Crystal & Case & Method & Remark & E$_b$ (positive if bound) vs. interstitial H 5.8 Å into amorphous InGaZnO$_4$, E$_F$ at mid-gap of amorphous InGaZnO$_4$ [eV] \\
\hline
complex of a Ga vacancy and added H near the a-HfO$_2$/a-InGaZnO$_4$ heterointerface & 1.0 Å into the amorphous InGaZnO4 from interface 1 & r2SCAN & one site in one model; includes a wider rearrangement of the stack; an unsure charge correction; its depth differs with its charge; not checked against measurements & 0.25 \\